According to DFT (PBEsol), a hydrogen dopant on a fluorine site in SrPO3F (strontium monofluorophosphate) [#14] (1/4 substitution) has a substitution energy E_sub of 3.6 eV.
At the MACE-MPA-0 (machine-learned potential) level, Zn substituting for In in Ti6MnIn2 [P-62m] (1 in 6) shows a substitution energy E_sub of 0.1 eV.
At the rev-vdW-DF2 level, a thallium dopant on a mercury site in stannite-type Cu2HgGeTe4 (1/4 substitution) (remark: doubtful: it includes the strain energy of another functional's geometry) shows a substitution energy E_sub of 0.2 eV.
At the r²SCAN+D3(BJ) level, a chlorine dopant on an oxygen site (site 4 of 4) in Ba3Sn2O7 (barium tin oxide) [#65] (1/14 substitution) shows a substitution energy E_sub of 1.1 eV.